Simulation summary

crystal, symmetry, case, method, remark, result
rutile O2Ti, "P42/mnm, #136", "Hg incorporated on the Ti sublattice (HgTi), total magnetization (μB): 0 for q = 0, 1 for q = -1, metastable minimum for q = 0", HSE06, one charge is never the lowest (negative U); depends on the cell's size; such values missed their lab check, Franck–Condon relaxation energy in charge state 0 after a vertical transition from charge state -1 0.90 eV; Huang–Rhys factor S for relaxation in charge state 0 from the geometry of charge state -1 17; effective harmonic phonon energy of the q = 0 potential energy curve in the 0/-1 configuration coordinate diagram 46 meV; Franck–Condon relaxation energy in charge state -1 after a vertical transition from charge state 0 1.06 eV; Huang–Rhys factor S for relaxation in charge state -1 from the geometry of charge state 0 20; effective harmonic phonon energy of the q = -1 potential energy curve in the 0/-1 configuration coordinate diagram 45 meV
zinc-blende SiGe, F-43m, "Cr on Si's site, an ordered alloy, charge 0, spin 1, about Td symmetry, nucleus: Si with 4 Ge at 2.40 Å, 5.53 Å from the atom with the most spin, mean of 6 alike", PBEsol on HSE06 geometries, may be spin-contaminated; the isotropic part lacks core polarization, isotropic hyperfine constant a(²⁹Si) -0.28 MHz; A_dip(²⁹Si) (A∥ = A_iso + 2A_dip) -0.15 MHz
6-layer stack of BN in Ab Bc Ab Ca Ab Bc stacking, -, "stacking listed bottom to top, anions in uppercase", rev-vdW-DF2, not checked against measurements, "interlayer gap d between layers 1 and 2 from the bottom, measured between facing atomic planes 3.272 Å; interlayer gap d between layers 2 and 3 from the bottom, measured between facing atomic planes 3.261 Å; interlayer gap d between layers 3 and 4 from the bottom, measured between facing atomic planes 3.257 Å; interlayer gap d between layers 4 and 5 from the bottom, measured between facing atomic planes 3.258 Å; interlayer gap d between layers 5 and 6 from the bottom, measured between facing atomic planes 3.272 Å"
zinc blende SeZn, "F-43m, #216", "interstitial Fe (Fe_i), charge state +1, 3 unpaired electrons, free-carrier scattering neglected, defect concentration 1 × 10²⁰ cm⁻³, T = 300 K, RTA", r²SCAN + T-matrix and Boltzmann transport, this method missed its lab check on dopants that give free carriers; the defect's scattering is probably a little low; leaves out scattering by the defect's spin or reorientation, phonon frequency f_50 at 50% of the accumulated κ_ph 1.3 THz; phonon mean free path Λ corresponding to a normalized cumulative thermal conductivity of 50% 110 nm
monoclinic Ga2O3, -, "F–Ti defect pair (FO–TiGa), charge +1, spin 1/2, on the O site with 3 Ga at a mean 1.91 Å and the Ga site with 6 O at a mean 2.00 Å, about C1 symmetry, nucleus: Ti with 5 O at 1.95 to 2.14 Å and 1 F at 2.14 Å, part of the defect and with the most spin", HSE06, -, Voronoi atomic spin population ρ 0.908 electrons; s contribution to the site's PAW-sphere spin magnetisation 0.006 electrons; N_p↑ − N_p↓ in the atom's PAW sphere 0.006 electrons; d-orbital spin population in the atom's PAW sphere 0.880 electrons
the first transition state in the aqueous cleavage of the Si-O bond of Si(OSiH3)2(OH)-OH (a cluster model of SiO2) by OH⁻, -, "3 further explicit waters, etchant at 1 mol/L, associative path; at this point: Si-O forms and H transfer", B3LYP-D4/C-PCM, -, internuclear distance of the scissile Si–O bond to the leaving group 1.650 Å; modulus of the imaginary frequency ω_i 196 cm⁻¹; bond-forming Si–O distance 2.362 Å; angle of the bond being formed to the leaving-group bond 82 degrees
TaN, P-6m2, "Ar migration by the interstitial mechanism, at rest Ar takes a site of N and pushes that atom out", RPBE on rescaled r²SCAN geometries, "not checked against measurements; the small cell strains the interstitial, raising its energy; a lower, broken-up form of the interstitial isn't counted; the small cell strains the saddle, raising its energy; a lower path may have been missed; reaching this path from the most stable site may cost more", "E_m (3D diffusion, without ZPE) 2.78 eV; E_m for 3D diffusion (incl. r2SCAN ZPE) 2.77 eV"
gaseous C6F5, -, name: pentafluorophenyl radical, binary-encounter-Bethe (BEB) theory on G0W0 levels//ωB97X-D3(BJ), not checked against measurements, "rate coefficient for ionization by electron impact (Maxwell–Boltzmann distribution, k_BT_e = 2 eV) 1.8e-16 m³/s; rate coefficient for ionization by electron impact (Maxwell–Boltzmann distribution, k_BT_e = 3 eV) 1.6e-15 m³/s; rate coefficient for ionization by electron impact (Maxwell–Boltzmann distribution, k_BT_e = 5 eV) 1.2e-14 m³/s; rate coefficient for ionization by electron impact (Maxwell–Boltzmann distribution, k_BT_e = 10 eV) 7.6e-14 m³/s"
Si-I, -, "Au–Ga defect pair (AuSi–GaSi), total magnetic moment 1 μB for q = +1 and 2 μB for q = 0", r²SCAN, "the spin is unsure; from an extrapolated curve; such barriers missed their lab check, and real ones can be far lower", "classical electron capture barrier at charge +1 from the configuration coordinate diagram 1.70 eV; ΔE_b for hole capture, q = 0 (classical, from potential energy curves along the configuration coordinate) 0.10 eV"
amorphous In-Zn-O with In:Zn = 2:1, -, "O atom (neighbours In at 2.07 Å (which has 6 O), In at 2.14 Å (5 O), In at 2.23 Å (6 O), In at 2.33 Å (6 O)), pristine structure from quench run 6, 1 eV line broadening, absolute energy scale set by the measured peak of ZnO", LAK with a full core hole on r²SCAN geometries, not checked against measurements; a learned potential made the glass, "O K-edge σ_abs at peak 1 of 3 1.04 Mb; σ_peak (O K-edge, 2nd of 3 peaks) 0.81 Mb; O K-edge XAS peak height (absolute cross section, 3rd of 3 peaks) 0.35 Mb"
hexagonal GeO2, -, "F–vacancy defect pair (FO–VO), charge -1, atom: O with 2 Ge at 1.73 to 1.82 Å, 2.8 Å from the defect", HSE06 ΔSCF on r²SCAN geometries, such values missed their lab check, binding-energy shift of the O 1s photoemission peak from its position in the defect-free material -1.32 eV
AlCTa2, "P63/mmc, #194", "K diffusion by exchange with a vacancy, replacing aluminum, with an aluminum-site vacancy as its partner", optB86b-vdW on r²SCAN geometries, the same calculation in r2SCAN missed its lab check; diffusion in real samples may be far faster, "activation energy of diffusion with equilibrium vacancies, referenced to bulk Al 3.43 eV"
GaInO4Zn, "R3m, #160", "S incorporated on the O sublattice (SO), ordered model, O site with 1 Ga and 3 Zn nearest neighbors, neutral defect density 1e20 cm⁻³", PBEsol (partly with r²SCAN force constants) + T-matrix and Boltzmann transport, "the same calculation in r2SCAN missed its lab check; the real, disordered material conducts heat much less well", mean defect-induced phonon scattering rate at 0.5 THz 0.0047 ns⁻¹
gas-phase ligand exchange Ni(acac)2 + AlH(CH3)2 → NiH(acac) + Al(acac)(CH3)2, -, acac: acetylacetonate, transition-state theory with Eckart tunneling on ωB97M-V//ωB97X-D3(BJ), "not checked against measurements; in ωB97M-V at 300 °C it's limited by collisions, so only an upper bound; a ground state's spin is unsure; overstated, as the saddle lies below the reactants; a second search found a slower path, over a saddle", log10(k_∞/k_coll) at 100 °C 0.0; log10(k_∞/k_coll) at 200 °C 0.0; log10(k_∞/k_coll) at 300 °C 0.0; log10(k_∞/k_coll) at 400 °C 0.0
KTaO3 perovskite, -, "(111) epilayer with -2% biaxial strain, sp. gr. R-3m, pseudocubic a ≤ b ≤ c", PBEsol on r²SCAN+rVV10 geometries, this method missed its lab check, ion-clamped dielectric constant in the a direction 5.42; bb component of the electronic dielectric tensor 5.42; optical dielectric constant along the c axis 5.42
the gas-phase dissociative electron attachment e⁻ + P(NEt2)2(OH) → P(NEt2)(OH)⁻ + NEt2, -, -, ωB97M-V//ωB97X-D3(BJ), not checked against measurements, "E_th (thermochemical, 0 K) 2.49 eV"
the reaction Rh(CH3C(O)CHC(CH2)O)(CO)2* → Rh(CO)2* + CH3C(O)CHC(CH2)O* on Rh(100), -, -, harmonic transition-state theory on rev-vdW-DF2, this method missed its lab check on barriers, "log10(k_1/s⁻¹), forward step, T = 200 °C 8.7; log10(k_1/s⁻¹), forward step, T = 300 °C 9.5; log10(k_1/s⁻¹), forward step, T = 400 °C 10.0; log10(k_rev/s⁻¹) at 300 °C, per site at unit coverages 8.4"
Cu, "Fm-3m, #225", "ordered substitutional alloy with Ti occupying 1/16 of the Cu sites, neutral Im-3m Cu15Ti cell, [110] uniaxial tensile loading, all other stresses relaxed to zero", r²SCAN, -, volume strain ε_V in tension at ε = 1% 0.3 %; volume strain ε_V in tension at ε = 2.5% 0.6 %; volume strain ε_V in tension at ε = 5% 1.1 %; volume strain ε_V in tension at ε = 6.2% 1.2 %; volume strain ε_V in tension at ε = 7.5% 1.3 %; volume strain ε_V in tension at ε = 10% 1.0 %
gaseous ScH2(NH2), -, name: amidodihydridoscandium, binary-encounter-Bethe (BEB) theory on G0W0 levels//ωB97X-D3(BJ), not checked against measurements, total electron-impact ionization cross section at 10 eV 0.0634 Å²; total electron-impact ionization cross section at 12 eV 0.899 Å²; total electron-impact ionization cross section at 15 eV 2.26 Å²; total electron-impact ionization cross section at 20 eV 4.18 Å²; total electron-impact ionization cross section at 30 eV 6.38 Å²; total electron-impact ionization cross section at 50 eV 7.87 Å²
gas-phase dissociative electron attachment e⁻ + AlCl2(iPr-amd) → AlCl2⁻ + iPr-amd, -, "iPr-amd: N,N'-diisopropylacetamidinato", ωB97M-V//ωB97X-D3(BJ), not checked against measurements, "E_th (thermochemical, 0 K) 3.09 eV"
intermediate species in the gas-phase formation of Ti(GeH2Br)Br3 from TiBr4 and GeH2 via insertion, -, "singlet, containing both reactant and product bonds, off the reaction pathway", PBE0-D3(BJ)//ωB97X-D3(BJ), not checked against measurements, "enthalpy minus the summed enthalpies of the isolated reactants, all at 298 K -117.8 kJ mol⁻¹"
"In-Ga-Zn oxide (amorphous, 3:2:1 metal atomic ratio)", -, "O atom (bonded to 2 In and 2 Ga; 3.65 Å from the defect) at an O vacancy (charge +2; the missing O was bonded to 1 In and 2 Ga; nearest metals In at 2.2 Å, Ga at 2.4 Å, Ga at 3.2 Å, In at 3.7 Å and Ga at 3.8 Å)", r²SCAN, such values missed their lab check; a learned potential made the glass, ¹⁷O quadrupolar coupling constant C_Q 2.85 MHz; asymmetry η_Q of the quadrupole coupling tensor 0.42
the gas-phase abstraction V(N(CH3)2)4 + OH → V(CH3NCH2)(N(CH3)2)3 + H2O, -, -, collision theory for hard spheres 5 Å across, "not checked against measurements; no saddle was found, and the real rate may be far lower", upper-bound log₁₀[k_∞(100 °C)/(cm³ molec⁻¹ s⁻¹)] -9.3; upper-bound log₁₀[k_∞(200 °C)/(cm³ molec⁻¹ s⁻¹)] -9.2; upper-bound log₁₀[k_∞(300 °C)/(cm³ molec⁻¹ s⁻¹)] -9.2; upper-bound log₁₀[k_∞(400 °C)/(cm³ molec⁻¹ s⁻¹)] -9.1
F on O's site in amorphous Ga-Zn oxide (Ga:Zn = 2:1), -, mean over sites, HSE06, a learned potential made the glass; not checked against measurements; a lower hop is often missed; one hop doesn't show how mobile it is, "lowest single-hop migration barrier of F, charge +1 1.57 eV"
C, "Fd-3m, #227", "Au on a lattice site (AuC), S = 1/2 center, net charge +2, symmetry ~C3v", HSE06, -, spin population summed over all Au atoms 0.16 electrons; spin population summed over all C atoms 0.84 electrons
amorphous Ga-Zn oxide (Ga:Zn = 5:1), -, "Ga atom (neighbours O at 1.82, 1.83, 1.87 and 1.92 Å; nearest metal Ga at 2.98 Å; 2.06 Å from the defect) at an O vacancy (charge +2; the missing O was bonded to 3 Ga; nearest metals Ga at 2.0 Å, Ga at 2.1 Å, Ga at 2.7 Å, Ga at 2.9 Å and Ga at 3.3 Å)", r²SCAN, "not checked against measurements; a learned potential made the glass; includes a lasting rearrangement of the glass; without the cell's charged background, about 0.2 eV higher per unit of positive charge; with the core hole its sign may differ", initial-state Ga 1s core-level binding energy shift relative to the Ga average in the defect-free film 0.60 eV; initial-state Ga 1s core-level shift (CLS) from the same atom's binding energy in the pristine structure 0.34 eV
N on O's site near the interface of Al2O3 on Al0.25Ga0.75N(0001), -, "0.7 Å into the amorphous Al2O3 from interface 1, the Ga face, (0001), of Al0.25Ga0.75N against Al2O3, at a site bonded to 2 Al + 1 Ga", TASK, one site in one model; the glass itself may hold the carrier; the same calculation in HSE06 missed its lab check, (+1/0) charge transition level above the VBM of Al0.25Ga0.75N 0.57 eV
amorphous In-Zn-O with In:Zn = 1:3, -, "O atom (bonded to 1 In and 3 Zn; 3.40 Å from the defect) at an O vacancy with one H 3.0 Å away (charge -1; as H on metal; the missing O was bonded to 1 In and 3 Zn; the metals nearest to the vacant site are Zn at 1.4 Å, Zn at 1.5 Å, In at 2.1 Å, Zn at 2.5 Å and Zn at 3.2 Å)", HSE06 on r²SCAN geometries, "such values missed their lab check; a learned potential made the glass; it may ionize in a larger cell; metals trap two of the electrons, and in HSE06 such forms are almost never as stable as charge +1", ¹⁷O quadrupolar coupling constant C_Q -1.47 MHz
zinc blende AsGa, -, "interstitial N (N_i), lowest-energy configuration for each charge state", HSE06, -, "lowest principal elastic dipole moment at charge -1 and E_F = E_v (positive sign: defect expands the lattice) -1.1 eV; elastic dipole P_mid (intermediate eigenvalue, positive for outward expansion of the crystal), charge -1, E_F = VBM 4.1 eV; maximum eigenvalue of the elastic dipole tensor P_ij for q = -1 and E_F = E_VBM (positive = expansive) 11.3 eV"
"SiH3Cl* → SiH2Cl* + H* step on PtSi(011) with Si termination, axes b < a < c, and 5.1 F per nm² preadsorbed", -, surface cell area 1.58 nm², harmonic transition-state theory on r²SCAN+rVV10//rev-vdW-DF2, the same calculation in rev-vdW-DF2 missed its lab check on clean surfaces' barriers, "log10(k_1/s⁻¹), forward step, T = 200 °C 4.6; log10(k_1/s⁻¹), forward step, T = 300 °C 6.0; log10(k_1/s⁻¹), forward step, T = 400 °C 7.0"
amorphous In-Ga-O with In:Ga = 1:2, -, "Ga atom (neighbours O at 1.91, 1.97, 2.04, 2.09 and 2.34 Å; H at 1.65 Å; nearest metal Ga at 3.04 Å; 1.65 Å from the defect) at interstitial H (charge -1; as H on metal; nearest metals Ga at 1.7 Å, Ga at 1.9 Å, In at 3.3 Å, Ga at 3.4 Å and Ga at 3.4 Å)", LAK on r²SCAN geometries, such values missed their lab check; a learned potential made the glass; usually not the lowest form at this charge, nuclear quadrupole coupling constant C_Q of ⁷¹Ga -27.2 MHz; asymmetry η_Q of the quadrupole coupling tensor 0.45
α-As2Te3, -, "Gd incorporated on the As sublattice (GdAs), Wyckoff position 4i, 3-fold coordinated by Te, average bond length 2.67 Å", DD-RSH-CAM, -, "minimum Gd–Te interatomic distance in charge state 0 3.05 Å; distance of the Gd atom from the lattice site, charge 0 0.83 Å"